Computed values

SnGeSiN4 (100) surface (#11), 14.2 Å film
functional: HSE06+D3(BJ)
ionization energy: 5.06 eV

Sc2Se2Te (#166), two-dimensional crystal, 3 layers
functional: rVV10
cleavage energy: 0.33 J/m2

Zn3MgSi4N8 (#1)
functional: B3LYP
remark: doubtful: it includes the strain energy of another functional's geometry
energy of mixing from ZnSiN2 and MgSiN2 in the Pna21 structure: -2.765 meV/atom

Sc2PCl3 (#123)
functional: PET-MAD-S 1.6 (machine-learned potential)
volume: 22.9 Å³/atom

GaInO3, thin (100)-oriented layer, about 13 Å thick (on the ordered crystal's own axes), with Al for the outermost In
functional: PBEsol
theoretical smallest direct gap: 1.970 eV

TiSiC2 (#186), neutral carbon-site vacancy (V_{C}) (next to 3 Si and 1 Ti), 32-atom cell, from the pure elements
functional: PBEsol
defect formation energy: 2.08 eV

SiH (#164), two-dimensional crystal, 1 layer
functional: PBE0@PBE
electron affinity: 2.25 eV

Cd2STe (P3m1), (11-20) surface, 4.3 Å film
functional: HSE06
theoretical band gap: 3.21 eV